Computed values

clean (111) surface of silicon in its 2×2 adatom reconstruction, neutral S atom on Si's site, 1.54 nm² cell
functional: HSE06-D3(BJ)//r2SCAN+rVV10
remark: r2SCAN+rVV10 missed its lab check; includes a rearrangement of the surface; its electronic state is in doubt; the dopant has lost some of that site's bonds
segregation energy from the sixth atomic layer to an adatom's place (negative if favourable): -1.89 eV

a-HfO₂ with F coverage of 6.7 nm⁻², surface Hf atom (bonded to 5 F and 2 O; 1.7 Å below the adsorbate-free surface's top heavy atom) beside reacted XeF2 (split into Xe (with no bond to the surface) and 2 × F (on Hf)), coverage 0.84 per nm²
functional: r2SCAN on r2SCAN+rVV10 geometries
remark: one small patch, and a learned potential made the glass; the surface is metastable, as it has a lower form; other products may be lower
Bader charge of Hf (ground state): 2.77 e
Bader charge of Hf (with the core hole, counting its charge): 2.98 e

bare Co(0001), surface Co atom (bonded to 9 Co, and to C and O of the adsorbate; 0.1 Å above the adsorbate-free surface's top heavy atom) beside intact adsorbed acetone, coverage 1.19 per nm²
functional: PBEsol ΔSCF on r2SCAN+rVV10 geometries
remark: its calibration, in a metal, may not carry over; about the mean of a spin-split line
core-level Co 2p3/2 binding energy (from the Fermi level, calibrated to one measured line): 778.31 eV

β-Ga2O3 (space group C2/m), Cr on Ga's site, octahedral Ga site, charge +1, 2 unpaired electrons, no free-carrier scattering, 1e20 defects/cm³
functional: PBEsol (partly with r2SCAN force constants) + T-matrix and Boltzmann transport
remark: the same calculation in r2SCAN missed its lab check on dopants that give free carriers; the defect's scattering is probably a little low; leaves out scattering by the defect's spin or reorientation; the change in the bonds probably reaches beyond the atoms calculated; the longest shear waves are probably too slow; sensitive to a small gap between the defect's levels
mean phonon-defect scattering rate (1 THz): 0.42 ns⁻¹

Pd on Mo's site in amorphous MoN, mean over sites
functional: r2SCAN
remark: not checked against measurements; a learned potential made the glass
substitution energy (against bulk Pd and bulk Mo): 1.89 eV

Si(110)–SiO₂ interface, Si atom (bonded to 1 H at 1.51 Å, 1 O at 1.68 Å and 2 Si at 2.32 to 2.35 Å; bonded to the added H; 0.3 Å into the Si from the interface) at interstitial H (charge -1; 1.1 Å into the amorphous SiO2 from the interface) in a stack
functional: HSE06 ΔSCF
remark: atoms' shifts narrowly missed their lab check; one small model of the interface; the frozen core made Si's shifts 12% too large in test molecules
core-level Si 2p binding-energy shift (relative to the same atom without the defect): -0.69 eV

α-cristobalite SiO₂(101) slab terminated with Cl at an areal density of 4.9 nm⁻², etch step (*O)3SiCl + HF(g) → (*O)2SiClF + *OH (HF breaking the Si-O back bond), 1.63 nm² cell
functional: HSE06-D3(BJ)//r2SCAN+rVV10 with a ωB97M-V cluster correction
remark: not checked against measurements
adsorption energy before reaction (negative if bound): -0.21 eV
reaction energy (from the separated reactants to the product): 0.61 eV

4H-silicon carbide, boron atom occupying a carbon lattice site complexed with an aluminum atom occupying a silicon lattice site (BC–AlSi), in its lowest form at each charge
functional: HSE06
remark: not checked against measurements
transition level above the valence band top at a hydrostatic volume change of -1.5% (0/-1): 1.012 eV
transition level above the valence band top at a hydrostatic volume change of +1.5% (0/-1): 1.006 eV
transition level above the valence band top at -2% biaxial strain in the (001) plane (0/-1): 1.010 eV
transition level above the valence band top at +2% biaxial strain in the (001) plane (0/-1): 0.893 eV
transition level above the valence band top at -1% strain under uniaxial stress along [100] in the most favourable orientation (0/-1): 0.979 eV
transition level above the valence band top at +1% strain under uniaxial stress along [100] in the most favourable orientation (0/-1): 0.992 eV

single Sc atom inserted into an amorphous SiN:H network with 20 at.% H, charge +2, Fermi level at mid-gap, mean over cells' lowest sites
functional: DD-PBE0 on r2SCAN geometries
remark: not checked against measurements; the glass is a bond-switching model; the guest binds to a flaw of the glass in some cells
solution energy (against a free Sc atom): -3.96 eV

gas-phase ligand-exchange reaction MoH₃Cl₂ + BH₃ → MoH₄Cl + BH₂Cl
functional: collision-limit rate theory on PW6B95-D3(BJ)//ωB97X-D3(BJ)
remark: not checked against measurements; no saddle was found, and the real rate may be far lower; the pair may lose H2 instead
log10 of an upper bound on the rate constant in cm³ molecule⁻¹ s⁻¹ (100 °C, high-pressure limit): -16.5
log10 of an upper bound on the rate constant in cm³ molecule⁻¹ s⁻¹ (200 °C, high-pressure limit): -14.8
log10 of an upper bound on the rate constant in cm³ molecule⁻¹ s⁻¹ (300 °C, high-pressure limit): -13.6
log10 of an upper bound on the rate constant in cm³ molecule⁻¹ s⁻¹ (400 °C, high-pressure limit): -12.8

monoclinic HfO₂(001) film on an amorphous SiO₂ substrate, Si atom (bonded to 3 O at 1.65 to 1.66 Å and 1 Si at 2.42 Å; 1.4 Å from the defect's centre; 5.2 Å into the amorphous SiO2 from the interface) at an O vacancy (charge 0; 6.2 Å into the amorphous SiO2 from the interface) in a stack
functional: r2SCAN ΔSCF on HSE06 geometries
remark: atoms' shifts narrowly missed their lab check; one small model of the interface; the frozen core made Si's shifts 12% too large in test molecules
core-level Si 2p binding-energy shift (relative to the mean line inside the amorphous SiO2 without the defect): -0.56 eV

SiO₂ on pseudomorphic Si₀.₇₅Ge₀.₂₅(110) with the in-plane lattice constant of Si, Si dangling bond (backed by three Si, a centre of the Pb family) with added OH near the interface, 0.8 Å into the Si0.75Ge0.25 from interface 2
functional: r2SCAN
remark: one site in one model; the site was built around H, so may be tight; a lower structure may be missing; not checked against measurements
passivation reaction energy (negative if exothermic) exchanging atoms with O2 molecules and H2 molecules (Fermi level at mid-gap of Si0.75Ge0.25): -3.94 eV
passivation reaction energy (negative if exothermic) from H2O, releasing 1/2 H2 (Fermi level at mid-gap of Si0.75Ge0.25): -1.46 eV

the reaction HCOOH* → HCOO* + H* on Ru(0001) precovered with 2.9 CH2CHCH2 per nm², 1.02 nm² cell
functional: harmonic transition-state theory on optB88-vdW//rev-vdW-DF2
remark: the same calculation in rev-vdW-DF2 missed its lab check on clean surfaces' barriers; any barrier to entering the layer is left out
log10 of the reaction probability per collision from the gas (300 °C, if the layer doesn't block it): 0.0

the reaction CH3OH* → CH3O* + H* on Mo(321) precovered with 10.8 F per nm², 1.11 nm² cell
functional: harmonic transition-state theory on r2SCAN+rVV10//rev-vdW-DF2
remark: the same calculation in rev-vdW-DF2 missed its lab check on clean surfaces' barriers; any barrier to entering the layer is left out
log10 of the reaction probability per collision from the gas (300 °C, if the layer doesn't block it): -1.6

HZO (space group Pc, No. 7), vacant oxygen site complexed with a gallium atom occupying a hafnium lattice site (VO–GaHf), on the O site with 2 Hf + 1 Zr neighbours at a mean 2.11 Å, net spin 1 μB at charge -2 and 0 μB at charge -3
functional: r2SCAN
remark: it has rearranged away from the named sites; this method missed its lab check
transition level above valence band (-2/-3): 4.38 eV
transition level below conduction band (-2/-3): 0.09 eV

zinc-blende indium phosphide (space group F4̄3m, No. 216), diffusion of interstitial nitrogen, path: the lowest for long-range travel, charge +1
functional: PBEsol
remark: a change of spin could lower the barrier; a rival form or path lies close; the same calculation in r2SCAN missed its lab check
lowest principal value of the saddle's elastic dipole less the ground state's orientation average (positive if it expands the crystal): -4.4 eV
middle principal value of the saddle's elastic dipole less the ground state's orientation average (positive if it expands the crystal): -2.6 eV
highest principal value of the saddle's elastic dipole less the ground state's orientation average (positive if it expands the crystal): 4.5 eV